{"compound": "Mn₃O₆Pa", "space_group": "P1", "method": "r2SCAN+U", "effective mass of holes at an angle of 20° to [101̄] [m_e]": 3.2, "hole effective mass mh* at 23° from [010] [m_e]": 9.9, "m* of holes at 24° from the normal to (100) [m_e]": 22}
{"compound": "Co₃F₁₂K₄", "space_group": "C2/m", "method": "r2SCAN+U", "hole effective mass along the a axis [m_e]": 20, "mh* along b [m_e]": 28}
{"compound": "GaInS₂", "space_group": "C2/c", "method": "r2SCAN+rVV10", "m* of holes at 15° from the normal to (100) [m_e]": 0.45, "mh* along b [m_e]": 0.47, "hole mass 15° off the c-axis [m_e]": 0.98}
{"compound": "BaGa₄O₁₂Sb₂", "space_group": "I4/m", "method": "r²SCAN", "hole effective mass in the ab plane [m_e]": 2.8, "effective mass of holes in the c direction [m_e]": 3.2}
{"compound": "C₉H₇ClO₂", "space_group": "P2₁/c", "method": "r2SCAN+rVV10", "mh* along b [m_e]": 6.0, "effective mass of holes at an angle of 12° to [101] [m_e]": 7.1, "effective mass of holes at an angle of 27° to [101̄] [m_e]": 29}
{"compound": "tetragonal scheelite bismuth vanadate", "method": "r²SCAN", "hole effective mass in the ab plane [m_e]": 1.1, "effective mass of holes in the c direction [m_e]": 1.9}
{"compound": "C₆H₄Cl₂CuN₂", "space_group": "P2₁/c", "method": "r2SCAN+rVV10", "hole effective mass along the a axis [m_e]": 1.1}
{"compound": "Ag₂Ba₂Se₅Th", "space_group": "C2/m", "method": "r2SCAN+rVV10", "mh* along b [m_e]": 0.38, "hole band mass in a direction inclined at 13° to [100] [m_e]": 1.1, "hole effective mass at 13° from the c* axis [m_e]": 2.4}
{"compound": "SrTiSi2O7", "space_group": "C2", "method": "r²SCAN", "effective mass of holes at an angle of 21° to [101̄] [m_e]": 1.7, "effective mass of holes at an angle of 2° to [101] [m_e]": 3.6, "mh* along b [m_e]": 6.5}
{"compound": "Al₄P₆S₁₈", "space_group": "C2", "method": "r2SCAN+rVV10", "mh* along b [m_e]": 0.90, "hole band mass in a direction inclined at 2° to [100] [m_e]": 1.0, "hole effective mass at 2° from the c* axis [m_e]": 16}
{"compound": "Br₆CsMgTi", "space_group": "C2", "method": "r2SCAN+U+rVV10", "hole effective mass along the a axis [m_e]": 2.9, "effective mass of holes in the c direction [m_e]": 40}
{"compound": "Ba2As2TeO9", "space_group": "P-1", "method": "r²SCAN", "hole mass 12° off the (010) normal [m_e]": 2.8, "hole band mass in a direction inclined at 7° to [100] [m_e]": 11, "hole effective mass mh* normal to the (001) plane [m_e]": 47}
{"compound": "C₂Cs₂CuO₆", "space_group": "C2/m", "method": "r²SCAN", "mh* along b [m_e]": 1.2}
{"compound": "CaCdO₄Si", "space_group": "Pnma", "method": "r²SCAN", "mh* along b [m_e]": 1.5, "effective mass of holes in the c direction [m_e]": 3.2, "hole effective mass along the a axis [m_e]": 5.5}
{"compound": "AgH₂PSe₄", "space_group": "P1", "method": "r²SCAN", "hole mass 5° off the c-axis [m_e]": 0.84, "effective mass of holes at an angle of 6° to [11̄0] [m_e]": 2.0, "effective mass of holes at an angle of 15° to [111] [m_e]": 8.6}
{"compound": "La₂NdTe₆Tl₃", "space_group": "C2/m", "method": "r2SCAN+rVV10", "hole effective mass mh* normal to the (001) plane [m_e]": 0.24, "hole effective mass along the a axis [m_e]": 0.30, "mh* along b [m_e]": 0.30}
{"compound": "BaLaCuSeS2", "space_group": "Cmcm", "method": "r2SCAN+rVV10", "hole effective mass along the a axis [m_e]": 0.68, "effective mass of holes in the c direction [m_e]": 1.9, "mh* along b [m_e]": 3.3}
{"compound": "F₆InSc", "space_group": "R3̄", "method": "r²SCAN", "hole effective mass in the ab plane [m_e]": 10, "effective mass of holes in the c direction [m_e]": 6.8}
{"compound": "K₂O₆OsTl₂", "space_group": "C2/m", "method": "r²SCAN", "hole mass 4° off the c-axis [m_e]": 0.14, "mh* along b [m_e]": 0.82, "m* of holes at 4° from the normal to (100) [m_e]": 1.7}
{"compound": "C₇H₇N₅O₂S", "space_group": "P1̄", "method": "r2SCAN+rVV10", "effective mass of holes at an angle of 23° to [110] [m_e]": 2.0, "effective mass of holes at an angle of 6° to [011̄] [m_e]": 5.6, "effective mass of holes at an angle of 9° to [11̄1̄] [m_e]": 20}
{"compound": "Na3LiU3Se8", "space_group": "R-3m", "method": "r2SCAN+rVV10", "hole effective mass in the ab plane [m_e]": 2.7}
{"compound": "Br₅InSn₂", "space_group": "I4/mcm", "method": "r2SCAN+rVV10", "hole effective mass in the ab plane [m_e]": 0.98, "effective mass of holes in the c direction [m_e]": 1.3}
{"compound": "GaHfSbO6", "space_group": "P42nm", "method": "r²SCAN", "hole effective mass in the ab plane [m_e]": 1.7, "effective mass of holes in the c direction [m_e]": 2.0}
{"compound": "Li2In2GeS6", "space_group": "Cc", "method": "r²SCAN", "hole band mass in a direction inclined at 15° to [100] [m_e]": 1.0, "mh* along b [m_e]": 1.6, "hole effective mass at 15° from the c* axis [m_e]": 2.5}